HISS + transition-state theory with a kT/h prefactor run on vacant O site near the interface of amorphous Al2O3 on bixbyite-phase In2O3(001), 7.2 Å into the bixbyite In2O3 from interface 2, total charge 0, reaction: the O vacancy + H2 → 2 H on its cations (remark: one path at one site in one model; an end point may not be fully relaxed; not checked against measurements) finished: base-10 logarithm of the reverse rate constant (s⁻¹) including zero-point energy at 125 °C = -6.5, base-10 logarithm of the reverse rate constant (s⁻¹) including zero-point energy at 400 °C = 1.7
r2SCAN + transition-state theory with a kT/h prefactor run on an O vacancy near the interface of amorphous Al2O3 on amorphous InGaZnO4, 2.4 Å into the amorphous InGaZnO4 from interface 1, total charge 0, reaction: the O vacancy + H2 → 2 H on its cations (remark: one path at one site in one model; the H2 is bound to the site; may include a change elsewhere in the stack; not checked against measurements) finished: base-10 logarithm of the reverse rate constant (s⁻¹) including zero-point energy at 125 °C = -6.4, base-10 logarithm of the reverse rate constant (s⁻¹) including zero-point energy at 400 °C = 1.7